DFT results

surface reaction MoO(N(CH3)2)(ads) → Mo(N(CH3)2)(ads) + O(ads) on Mo(321) | harmonic transition-state theory on rev-vdW-DF2 (remark: this method missed its lab check on barriers) | log₁₀ of the forward rate constant kf (s⁻¹) at 200 °C: 6.6 | log₁₀ of the forward rate constant kf (s⁻¹) at 300 °C: 7.7 | log₁₀ of the forward rate constant kf (s⁻¹) at 400 °C: 8.5 | log₁₀(k_−1/s⁻¹), reverse step, per site with θ = 1 for each reacting adsorbate, T = 300 °C: 7.9
dissociation of adsorbed CH3CHCH into adsorbed CH3CCH and H on Ru(10-15) | harmonic transition-state theory on r²SCAN+rVV10//rev-vdW-DF2 (remark: the same calculation in rev-vdW-DF2 missed its lab check on barriers) | log₁₀ of the forward rate constant kf (s⁻¹) at 200 °C: 12.2 | log₁₀ of the forward rate constant kf (s⁻¹) at 300 °C: 12.3 | log₁₀ of the forward rate constant kf (s⁻¹) at 400 °C: 12.5 | log₁₀(k_−1/s⁻¹), reverse step, per site with θ = 1 for each reacting adsorbate, T = 300 °C: 4.6